{"compound": "lone Cu ad-atom on Ir(110)", "method": "DFT (PBEsol)", "nearest-neighbour distance to Ir at the preferred adsorption site [Å]": 2.47, "had at the global-minimum site (zero at the clean surface's outermost atom) [Å]": 1.19, "Bader charge q in the most favorable site [e]": 0.20, "unsigned Hirshfeld spin moment of the adatom in its ground-state adsorption site [μ_B]": 0.00}